First-principles data

an O vacancy with added N near the interface of amorphous SiO2 on amorphous InGaZnO4 (model 2), 0.5 Å into the amorphous InGaZnO4 from interface 1 by HSE06 (remark: one site in one model; this method missed its lab check) -> isotropic part of the 14N hyperfine tensor at the atom with the largest spin, charge state 0 28.7 MHz